{"compound": "B2 ZrRu", "system": "at 4 gigapascals", "method": "r²SCAN", "DOS within ~0.2 eV of E_F [states/eV per atom]": 0.257, "average Fermi velocity [10⁵ m/s]": 7.658}
{"compound": "Y2C", "space_group": "R-3m", "system": "at 6 gigapascals", "method": "PW91", "DOS within ~0.2 eV of E_F [states/eV per atom]": 0.917, "average Fermi velocity [10⁵ m/s]": 2.310}
{"compound": "Pt2Ga3", "space_group": "P-3m1", "system": "(0001) plane strained biaxially by +1.5%, remaining dimensions unchanged", "method": "r²SCAN", "DOS within ~0.2 eV of E_F [states/eV per atom]": 0.232, "direction-averaged Drude plasma frequency [eV]": 5.273, "ω_p (basal plane) [eV]": 5.729, "ħω_p,c [eV]": 4.213, "bulk resistivity × MFP, directional mean [10⁻¹⁶ Ω m²]": 16.82, "in-plane ρλ product [10⁻¹⁶ Ω m²]": 14.76}
{"compound": "CsCl-type OsSi", "method": "PBE", "DOS within ~0.2 eV of E_F [states/eV per atom]": 0.141}
{"compound": "TiRuPtSi2", "space_group": "I-4m2", "system": "on the lattice of ZrRuPtSi2", "method": "PBE+SOC", "DOS within ~0.2 eV of E_F [states/eV per atom]": 0.546}
{"compound": "TaNbC", "space_group": "P3m1", "method": "PBEsol", "DOS within ~0.2 eV of E_F [states/eV per atom]": 0.305, "average Fermi velocity [10⁵ m/s]": 3.448, "Hill shear modulus [GPa]": 125.5, "Hill-averaged Young's modulus [GPa]": 323.2, "C11 [GPa]": 463.7, "C12 [GPa]": 159.0}
{"compound": "ZrNbSi", "space_group": "P3m1", "method": "PBE", "DOS within ~0.2 eV of E_F [states/eV per atom]": 0.663, "average Fermi velocity [10⁵ m/s]": 4.241, "direction-averaged Drude plasma frequency [eV]": 4.290, "ω_p (basal plane) [eV]": 4.708, "ħω_p,c [eV]": 3.301, "bulk resistivity × MFP, directional mean [10⁻¹⁶ Ω m²]": 12.68}
{"compound": "NaZnSb", "space_group": "P4/nmm", "system": "at 2 gigapascals", "method": "PBE+SOC", "DOS within ~0.2 eV of E_F [states/eV per atom]": 0.085}
{"compound": "Ba2N", "space_group": "R-3m", "system": "at 2 gigapascals", "method": "r²SCAN", "DOS within ~0.2 eV of E_F [states/eV per atom]": 0.576, "average Fermi velocity [10⁵ m/s]": 2.963, "direction-averaged Drude plasma frequency [eV]": 2.205, "ω_p (basal plane) [eV]": 2.612, "ħω_p,c [eV]": 0.969, "bulk resistivity × MFP, directional mean [10⁻¹⁶ Ω m²]": 32.58}
{"compound": "ScIrSi3", "space_group": "I4mm", "method": "r²SCAN", "DOS within ~0.2 eV of E_F [states/eV per atom]": 0.273, "Hill shear modulus [GPa]": 45.64, "Hill-averaged Young's modulus [GPa]": 123.4, "C11 [GPa]": 187.8, "C12 [GPa]": 93.17, "C13 [GPa]": 111.8}
{"compound": "Ta3Al", "space_group": "P6_3/mmc", "method": "PBEsol", "DOS within ~0.2 eV of E_F [states/eV per atom]": 1.310}
{"compound": "IrCuAl2", "space_group": "P-6m2", "method": "r²SCAN", "DOS within ~0.2 eV of E_F [states/eV per atom]": 0.535}